Simulation summary

With r2SCAN, we obtain for the (100) SnIn₂ZnSr surface (I4mm) (t_film = 9.5 Å) a mean nearest-neighbor separation of 2.902 Å, a distance between the top and bottom atomic planes of the slab of 7.615 Å and a minimum interatomic distance of 2.674 Å.
Calculations on substitutional niobium on the scandium site in SnZrScC (P3̄m1) (1-in-8 replacement) with r²SCAN+SOC (remark: doubtful: it includes the strain energy of another functional's geometry) yield a substitution energy E_sub of 0.3 eV.